{"formula": "SrBiO3", "sg": "P21/c", "xc": "HSE", "calculated bandgap [eV]": 1.2}
{"formula": "AgCu2Cl4", "sg": "P-42m", "xc": "WC", "calculated bandgap [eV]": 0.0}
{"formula": "CuOF", "sg": "Pna21", "xc": "r²SCAN", "calculated bandgap [eV]": 0.0}
{"formula": "La2PtP2", "sg": "P63/mmc", "case": "on the lattice of La2PtAs2", "xc": "r²SCAN", "calculated bandgap [eV]": 0.0}
{"formula": "BaMnNiP2", "sg": "I-4m2", "xc": "M06-SX", "calculated bandgap [eV]": 0.0}
{"formula": "Ag4Au5Zn", "sg": "P2/m", "case": "+0.5% uniaxial strain along [100]", "xc": "r²SCAN", "calculated bandgap [eV]": 0.0}
{"formula": "MgGeS3", "sg": "Pnma", "xc": "HSE", "calculated bandgap [eV]": 1.1}
{"formula": "indium monosulfide (InS)", "case": "2D sheet", "xc": "HSE06@PBE", "calculated bandgap [eV]": 2.6}
{"formula": "1T-niobium disulphide", "sg": "P-3m1", "case": "-1% uniaxial strain along [0001]", "measured": "unstrained NbS2 (phase not stated): band gap 0 eV (a metal, no gap)", "xc": "HSE06+D3(BJ)", "calculated bandgap [eV]": 0.0}
{"formula": "SrCa4MgSe6", "sg": "C2/m", "xc": "r²SCAN", "calculated bandgap [eV]": 2.6}
{"formula": "Sr2CdAg4Ga3", "sg": "P-4m2", "xc": "r²SCAN", "calculated bandgap [eV]": 0.0}
{"formula": "In2GaYN4", "sg": "Amm2", "xc": "HSE", "calculated bandgap [eV]": 1.3}